DFT results

We ran PET-OMAD-S (machine-learned potential) on ordered Mg0.75Zn0.25O [P4/nmm, tetragonal] (-0.75% (001) biaxial strain) and found that its mean atomic volume is 9.4 Å3/atom.

When Na2PbSnCl6 [R3] is calculated with r2SCAN+rVV10, the mean atomic volume is 27.6 Å3/atom.

We ran RPA@r2SCAN on ScPt2In [I-4m2, tetragonal] and found that its formation energy is -0.93 eV atom⁻¹.

We ran non-SCC DFTB (tight binding) on 15R-silicon carbide [R3m, rhombohedral] (+1.6% equibiaxial strain in (11-20), other strain components zero) and found that its lowest zone-centre optic mode frequency (negative when imaginary) is 163.5 cm^-1.

We ran HSE06 hybrid DFT on B20-type manganese monogermanide (external pressure of 15 GPa) (remark: doubtful) and found that its mean atomic volume is 13.4 Å3/atom.

We ran BEEF-vdW on Ta3As [Pm-3n] (remark: doubtful) and found that its lowest zone-centre optic mode frequency (negative when imaginary) is 82.37 cm^-1.

We ran HSE06 hybrid DFT on ScPt2Ga [P6_3/mmc, hexagonal] and found that its electronic density of states near the Fermi level (within about 0.2 eV) is 0.520 states/eV per atom, its Voigt–Reuss–Hill shear modulus is 40.35 GPa, its aggregate Young's modulus Y (VRH) is 111.8 GPa, its elastic constant C11 is 222.6 GPa, its elastic constant C12 is 160.8 GPa and its elastic constant C13 is 116.7 GPa.

We ran HSE06 hybrid DFT on SrNiPtZn2 [Cmcm, orthorhombic] and found that its formation energy is -0.45 eV atom⁻¹.

When MgCu2Sn [P4/mmm] is calculated with PET-OMAD-S (machine-learned potential), the mean atomic volume is 15.9 Å3/atom.

When LuGaSe2 [R-3m, rhombohedral] is calculated with DFT (PBEsol) (remark: without LO-TO splitting), the highest optical phonon frequency at Γ is 169 cm^-1.

We ran HSE06 hybrid DFT on NiAu2Ga [Pmmm] and found that its lowest zone-centre optic mode frequency (negative when imaginary) is 42.60 cm^-1.

When Ca3SeC3 [Cmmm, orthorhombic] is calculated with PET-MAD-S 1.6+D3(BJ) (machine-learned potential) (remark: without LO-TO splitting), the highest optical phonon frequency at Γ is 1702 cm^-1.

When Zn4InGaO7 [P6_3/mmc, hexagonal] (+1.2% (0001) biaxial strain) is calculated with DFT (PBEsol) (remark: without LO-TO splitting), the highest optical phonon frequency at Γ is 613 cm^-1.

We ran DFT (PBEsol) on ordered Pt2Ge0.5Si0.5 [P4/mmm, tetragonal] and found that its elastic constant C33 is 246.3 GPa, its elastic constant C44 is 57.25 GPa, its νH is 0.360, its longitudinal sound velocity vl (polycrystalline) is 4.424 km/s, its vt (polycrystal) is 2.068 km/s and its Debye temperature (elastic) is 275.7 K.

We ran HSE06 hybrid DFT on SrIrZn2 [Cm] and found that its mean atomic volume is 22.5 Å3/atom.

We ran HSE06 hybrid DFT on BaGa2PbO6 [R-3, rhombohedral] and found that its mean atomic volume is 15.5 Å3/atom.

When BaSrCaFeSe6 [F-43m] is calculated with DFT (PBEsol) (remark: without LO-TO splitting), the highest optical phonon frequency at Γ is 276 cm^-1.

We ran PET-OMat-S (machine-learned potential) on BaAg2SiSe4 [I222, orthorhombic] and found that its bulk modulus K is 31 GPa.

When Sc2GeS [R-3m, rhombohedral] is calculated with DFT-LDA, the electronic density of states near the Fermi level (within about 0.2 eV) is 0.345 states/eV per atom and the ⟨vF⟩ is 4.108 10⁵ m/s.

When YCu4Zn2 [I4/mmm] (+2.25% biaxial strain in the (001) plane, other dimensions held) is calculated with SevenNet-0 (machine-learned potential), the lowest zone-centre optic mode frequency (negative when imaginary) is 83.78 cm^-1.

When K2Na2PbO4 [C2/m, monoclinic] is calculated with r2SCAN meta-GGA, the theoretical bandgap is 1.47 eV.

In experiments on GeO2 (amorphous), the longitudinal speed of sound is 3.61 km/s (290 K) and the Debye temperature is 309 K (low-temperature limit). In experiments on GeO2 (amorphous, vitreous), the Poisson's ratio is 0.197 (298 K). In experiments on GeO2 (rutile, P42/mnm), the transverse speed of sound is 4.85 km/s (polycrystal). When cristobalite-type germanium dioxide [P4_12_12, tetragonal] is calculated with DFT (PBEsol), the elastic constant C44 is 43.50 GPa, the max. Γ phonon freq. (computed cell) is 907.9 cm^-1, the νH is 0.072, the longitudinal sound velocity vl (polycrystalline) is 3.639 km/s, the vt (polycrystal) is 2.471 km/s and the Debye temperature (elastic) is 326.3 K.

When Ta2WRu [Fm-3m, cubic] is calculated with LDA+SOC, the theoretical bandgap is 0.00 eV.

We ran rVV10 on Al4O4I3Br [Cm] (on the lattice of Sc4O4I3Br) and found that its lowest zone-centre optic mode frequency (negative when imaginary) is -190.5 cm^-1.

When V2MoSi2 [P4/mbm, tetragonal] is calculated with rSCAN, the electronic density of states near the Fermi level (within about 0.2 eV) is 0.740 states/eV per atom.

We ran r2SCAN meta-GGA on MgHg2O3 [Pmm2, orthorhombic] and found that its lowest zone-centre optic mode frequency (negative when imaginary) is 12.35 cm^-1.

When ordered Ta1.5Nb1.5S2 [Amm2, orthorhombic] is calculated with r2SCAN+D3(BJ), the mean atomic volume is 17.2 Å3/atom.

When TaNb2Mo3 [Amm2, orthorhombic] is calculated with DFT (PBEsol), the electronic density of states near the Fermi level (within about 0.2 eV) is 0.623 states/eV per atom, the Voigt–Reuss–Hill shear modulus is 82.68 GPa, the aggregate Young's modulus Y (VRH) is 221.9 GPa, the unscreened plasma energy averaged over polarisation directions is 7.484 eV, the bulk resistivity × MFP, directional mean is 7.137 10⁻¹⁶ Ω m² and the νH is 0.342.

We ran MS-PBEl on PtPdAgAl [P4mm, tetragonal] and found that its electronic density of states near the Fermi level (within about 0.2 eV) is 0.249 states/eV per atom and its ⟨vF⟩ is 10.00 10⁵ m/s.

We ran HSE06+D3(BJ) on Sn3PtS6Se2 [P3m1, trigonal] and found that its theoretical minimum direct band gap is 2.190 eV.

We ran r2SCAN meta-GGA on Ag2AuAsSe4 [I-4, tetragonal] and found that its formation energy is -0.04 eV atom⁻¹.

When Sr2Sc2O5 [C2/m, monoclinic] (same cell size and shape as Ba2Sc2O5) is calculated with r2SCAN+D3(BJ), the theoretical minimum direct band gap is 3.870 eV.